First-principles data

Ru(tmm)(CO)3 adsorbed on Ru(0001) precovered with 3.1 tmm per nm², 1.59 nm² cell, tmm: trimethylenemethane by rev-vdW-DF2 -> r_max(Ru–C), adsorbate-internal bonds 2.26 Å, maximum C–C bond distance in the adsorbate 1.44 Å, r(C–O) within the adsorbate 1.15 Å